formula, space group, system, method, result
Ca3ErPd4, Im-3m, spin-orbit: if heavy, r²SCAN, "electrical resistivity due to phonon scattering at room temperature in the direction of highest conductivity (r²SCAN plus any spin-orbit coupling correction) 8.37 micro-ohm cm; resistivity along the most resistive direction divided by that along the least resistive (r²SCAN, any spin-orbit correction included) 1.00; phonon-limited resistivity at 77 K from the Ziman formula (r2SCAN, including any spin-orbit correction) 1.82 micro-ohm cm; d ln ρ_e-ph/dT at room temperature (r2SCAN, SOC-corrected where applicable) 0.343 % per K; Drude relaxation time at room temperature (r2SCAN, with any spin-orbit correction) 26.3 fs; unscreened plasma frequency ω_p from the r²SCAN functional 4.72 eV"
Zr3Sc2N4, "C2/m, no. 12", spin-orbit: if heavy, r²SCAN, "electrical resistivity due to phonon scattering at room temperature in the direction of highest conductivity (r²SCAN plus any spin-orbit coupling correction) 24.80 micro-ohm cm; resistivity along the most resistive direction divided by that along the least resistive (r²SCAN, any spin-orbit correction included) 1.76; resistivity due to phonon scattering at 77 K, calculated with Ziman's formula 2.42 micro-ohm cm; d ln ρ_e-ph/dT at room temperature (r2SCAN, SOC-corrected where applicable) 0.448 % per K; Drude relaxation time at room temperature (r2SCAN, with any spin-orbit correction) 8.9 fs; unscreened plasma frequency (r2SCAN, spin-orbit corrected where applicable) 4.25 eV"
Ru2LaC2, "I4/mmm, no. 139", spin-orbit: if heavy, r²SCAN, "electrical resistivity due to phonon scattering at room temperature in the direction of highest conductivity (r²SCAN plus any spin-orbit coupling correction) 35.33 micro-ohm cm; resistivity along the most resistive direction divided by that along the least resistive (r²SCAN, any spin-orbit correction included) 1.24; phonon-limited resistivity at 77 K from the Ziman formula (r2SCAN, including any spin-orbit correction) 5.52 micro-ohm cm; d ln ρ_e-ph/dT at room temperature (r2SCAN, SOC-corrected where applicable) 0.402 % per K; Drude relaxation time at room temperature (r2SCAN, with any spin-orbit correction) 6.9 fs; unscreened plasma frequency (r2SCAN, spin-orbit corrected where applicable) 4.18 eV"
Ti4SiN2, "Cmcm, no. 63", -, r²SCAN, electrical resistivity due to phonon scattering at room temperature in the direction of highest conductivity (r²SCAN plus any spin-orbit coupling correction) 28.87 micro-ohm cm
CsCl-type CdSc, -, -, r²SCAN, electrical resistivity due to phonon scattering at room temperature in the direction of highest conductivity (r²SCAN plus any spin-orbit coupling correction) 18.29 micro-ohm cm
AlY2, "Pnma, no. 62", -, r²SCAN, electrical resistivity due to phonon scattering at room temperature in the direction of highest conductivity (r²SCAN plus any spin-orbit coupling correction) 82.39 micro-ohm cm
Al7ZnSr2, "P-4m2, no. 115", -, r²SCAN, electrical resistivity due to phonon scattering at room temperature in the direction of highest conductivity (r²SCAN plus any spin-orbit coupling correction) 13.15 micro-ohm cm
Sc4AsS3, "R-3m, no. 166", spin-orbit: if heavy, r²SCAN, "electrical resistivity due to phonon scattering at room temperature in the direction of highest conductivity (r²SCAN plus any spin-orbit coupling correction) 30.92 micro-ohm cm; resistivity along the most resistive direction divided by that along the least resistive (r²SCAN, any spin-orbit correction included) 1.09; phonon-limited resistivity at 77 K from the Ziman formula (r2SCAN, including any spin-orbit correction) 4.72 micro-ohm cm; d ln ρ_e-ph/dT at room temperature (r2SCAN, SOC-corrected where applicable) 0.366 % per K; Drude relaxation time at room temperature (r2SCAN, with any spin-orbit correction) 6.1 fs; unscreened plasma frequency (r2SCAN, spin-orbit corrected where applicable) 5.03 eV"
GaNb4C2, "Cmcm, no. 63", -, r²SCAN, electrical resistivity due to phonon scattering at room temperature in the direction of highest conductivity (r²SCAN plus any spin-orbit coupling correction) 33.09 micro-ohm cm
MgLa3O, "Pm-3m, no. 221", -, r²SCAN, electrical resistivity due to phonon scattering at room temperature in the direction of highest conductivity (r²SCAN plus any spin-orbit coupling correction) 26.02 micro-ohm cm
CoNdSi2, "Cmcm, no. 63", -, r²SCAN, electrical resistivity due to phonon scattering at room temperature in the direction of highest conductivity (r²SCAN plus any spin-orbit coupling correction) 21.97 micro-ohm cm
La2O, P4/mmm, -, r²SCAN, electrical resistivity due to phonon scattering at room temperature in the direction of highest conductivity (r²SCAN plus any spin-orbit coupling correction) 52.62 micro-ohm cm
VNbP, "Pnma, no. 62", -, r²SCAN, electrical resistivity due to phonon scattering at room temperature in the direction of highest conductivity (r²SCAN plus any spin-orbit coupling correction) 29.69 micro-ohm cm
ScTiN2, I41/amd, spin-orbit: if heavy, r²SCAN, "electrical resistivity due to phonon scattering at room temperature in the direction of highest conductivity (r²SCAN plus any spin-orbit coupling correction) 21.22 micro-ohm cm; resistivity along the most resistive direction divided by that along the least resistive (r²SCAN, any spin-orbit correction included) 1.30; phonon-limited resistivity at 77 K from the Ziman formula (r2SCAN, including any spin-orbit correction) 1.56 micro-ohm cm; temperature coefficient of the phonon-limited resistivity at room temperature 0.453 % per K; Drude relaxation time at room temperature (r2SCAN, with any spin-orbit correction) 7.1 fs; unscreened plasma frequency (r2SCAN, spin-orbit corrected where applicable) 5.48 eV"
Sc5GeS5, "C2/m, no. 12", -, r²SCAN, electrical resistivity due to phonon scattering at room temperature in the direction of highest conductivity (r²SCAN plus any spin-orbit coupling correction) 23.55 micro-ohm cm
Zr8ON4, "P-4m2, no. 115", spin-orbit: if heavy, r²SCAN, "electrical resistivity due to phonon scattering at room temperature in the direction of highest conductivity (r²SCAN plus any spin-orbit coupling correction) 60.15 micro-ohm cm; resistivity along the most resistive direction divided by that along the least resistive (r²SCAN, any spin-orbit correction included) 1.70; phonon-limited resistivity at 77 K from the Ziman formula (r2SCAN, including any spin-orbit correction) 10.44 micro-ohm cm; d ln ρ_e-ph/dT at room temperature (r2SCAN, SOC-corrected where applicable) 0.403 % per K; Drude relaxation time at room temperature (r2SCAN, with any spin-orbit correction) 5.7 fs; unscreened plasma frequency (r2SCAN, spin-orbit corrected where applicable) 3.21 eV"
CuZrGe2, "P4/nmm, no. 129", -, r²SCAN, electrical resistivity due to phonon scattering at room temperature in the direction of highest conductivity (r²SCAN plus any spin-orbit coupling correction) 19.75 micro-ohm cm
Pd3La2Si, "Pmm2, no. 25", -, r²SCAN, electrical resistivity due to phonon scattering at room temperature in the direction of highest conductivity (r²SCAN plus any spin-orbit coupling correction) 56.54 micro-ohm cm
LaBa4O5, "I4, no. 79", -, r²SCAN, electrical resistivity due to phonon scattering at room temperature in the direction of highest conductivity (r²SCAN plus any spin-orbit coupling correction) 43.13 micro-ohm cm
AlV5C2, "Immm, no. 71", -, r²SCAN, electrical resistivity due to phonon scattering at room temperature in the direction of highest conductivity (r²SCAN plus any spin-orbit coupling correction) 27.92 micro-ohm cm
ErPdIn, P-62m, -, r²SCAN, electrical resistivity due to phonon scattering at room temperature in the direction of highest conductivity (r²SCAN plus any spin-orbit coupling correction) 28.22 micro-ohm cm
ZrY4N5, "C2/m, no. 12", spin-orbit: if heavy, r²SCAN, "electrical resistivity due to phonon scattering at room temperature in the direction of highest conductivity (r²SCAN plus any spin-orbit coupling correction) 17.85 micro-ohm cm; resistivity along the most resistive direction divided by that along the least resistive (r²SCAN, any spin-orbit correction included) 1.31; phonon-limited resistivity at 77 K from the Ziman formula (r2SCAN, including any spin-orbit correction) 1.06 micro-ohm cm; d ln ρ_e-ph/dT at room temperature (r2SCAN, SOC-corrected where applicable) 0.476 % per K; Drude relaxation time at room temperature (r2SCAN, with any spin-orbit correction) 15.0 fs; unscreened plasma frequency (r2SCAN, spin-orbit corrected where applicable) 4.04 eV"
In3Y6O2, "I4/mmm, no. 139", -, r²SCAN, electrical resistivity due to phonon scattering at room temperature in the direction of highest conductivity (r²SCAN plus any spin-orbit coupling correction) 52.57 micro-ohm cm
Zr3Er5N8, "R-3m, no. 166", -, r²SCAN, electrical resistivity due to phonon scattering at room temperature in the direction of highest conductivity (r²SCAN plus any spin-orbit coupling correction) 14.60 micro-ohm cm
Ni2CaGe2, "I4/mmm, no. 139", -, r²SCAN, electrical resistivity due to phonon scattering at room temperature in the direction of highest conductivity (r²SCAN plus any spin-orbit coupling correction) 16.68 micro-ohm cm
Mo5As4, "I4/m, no. 87", -, r²SCAN, electrical resistivity due to phonon scattering at room temperature in the direction of highest conductivity (r²SCAN plus any spin-orbit coupling correction) 24.40 micro-ohm cm
Ti3RhC2, P63/mmc, -, r²SCAN, electrical resistivity due to phonon scattering at room temperature in the direction of highest conductivity (r²SCAN plus any spin-orbit coupling correction) 14.19 micro-ohm cm
TcNbSc, "P4/nmm, no. 129", -, r²SCAN, electrical resistivity due to phonon scattering at room temperature in the direction of highest conductivity (r²SCAN plus any spin-orbit coupling correction) 12.54 micro-ohm cm; weight resistivity due to phonon scattering (T = 300 K) 111.2 μΩ cm g/cm³
Er2CuSe, Cmcm, -, r²SCAN, electrical resistivity due to phonon scattering at room temperature in the direction of highest conductivity (r²SCAN plus any spin-orbit coupling correction) 31.03 micro-ohm cm
Pd5P, "C2/m, no. 12", -, r²SCAN, electrical resistivity due to phonon scattering at room temperature in the direction of highest conductivity (r²SCAN plus any spin-orbit coupling correction) 17.07 micro-ohm cm
Al2Ti4ON, "P-3m1, no. 164", -, r²SCAN, electrical resistivity due to phonon scattering at room temperature in the direction of highest conductivity (r²SCAN plus any spin-orbit coupling correction) 37.16 micro-ohm cm
InY3N, "Pm-3m, no. 221", -, r²SCAN, electrical resistivity due to phonon scattering at room temperature in the direction of highest conductivity (r²SCAN plus any spin-orbit coupling correction) 24.85 micro-ohm cm